Simulation summary

We ran optB88-vdW on Ni2AgZn (Fm-3m) (at 16 GPa) and found that its min. optical phonon freq. at Γ (imag. as negative) is 194.7 1/cm.